monoclinic HfO2 (P2_1/c, no. 14), defect pair of interstitial Cu and Ca substituting for Hf (Cu_i–Ca_Hf), charge 0, spin 1/2, about C1 symmetry, nucleus: Cu with 4 O at 1.90 to 1.94 Å, 1 Ca at 2.52 Å and 1 Hf at 2.58 Å, part of the defect and with the most spin
functional: DD-PBE0 on HSE06 geometries
remark: not checked against measurements
quadrupole coupling eQVzz/h of ⁶³Cu: 20.6 MHz